Q: What does DD-r2SCAN + one-dimensional multiphonon theory with HSE06 coupling give for a Zn dopant on a Ga site (Zn_Ga) in gallium nitride GaN (net magnetization 1 μB (q = 0), 0 μB (q = -1)) (remark: from an extrapolated curve; near or past the s-wave limit, so it only shows fast capture; such values missed their lab check badly, and real capture can be far faster)?
A: The direct multiphonon hole capture cross-section at 300 K, charge state -1 is 2.1e-12 cm².

Task: estimate the HSE06 on r2SCAN geometries result for an O atom (bonded to 1 In, 1 Ga and 2 Zn at 1.89 to 2.33 Å) in a-InGaZnO (In:Ga:Zn = 2:2:1) (defect-free, melt-quenched sample 2) (remark: such values missed their lab check; a learned potential made the glass).
Answer: ¹⁷O NMR quadrupolar coupling parameter C_Q 1.83 MHz

Task: estimate the r²SCAN result for an O atom (bonded to 1 Ga and 2 Zn; 2.97 Å from the defect) at an O vacancy holding two H (charge 0; as two H on metals; the missing O was bonded to 1 Ga and 3 Zn; nearest metals Zn at 1.6 Å, Ga at 1.9 Å, Zn at 1.9 Å, Zn at 3.0 Å and Zn at 3.2 Å) in amorphous GaZnO_x (Ga/Zn = 1/2) (remark: not checked against measurements; a learned potential made the glass; with the core hole its sign may differ).
Answer: O 1s BE shift (initial state only) vs. mean O BE of the defect-free film -0.39 eV and defect-induced initial-state shift in the O 1s binding energy of the same atom 0.11 eV

Q: What does transition-state theory on r2SCAN+rVV10 give for the reaction WCl5 → WCl3* + Cl* + Cl* (in which further bonds part too) on bare Ru(0001) (1.01 nm² cell, gas at 10 Pa) (remark: this method missed its lab check on sticking probabilities; other bonds change too)?
A: The log10(r_net / s⁻¹) per site at 150 °C, competing reactions neglected is 4.1, the log10(r_net / s⁻¹) per site at 250 °C, competing reactions neglected is 4.1, the log10(r_net / s⁻¹) per site at 350 °C, competing reactions neglected is 4.0 and the log10(r_net / s⁻¹) per site at 450 °C, competing reactions neglected is 4.0.